{"formula": "BaZrTi2O7", "sg": "C2", "xc": "optB86b-vdW", "remark": "doubtful", "direction-averaged hole mass m_h (harmonic mean) [m0]": 3.288}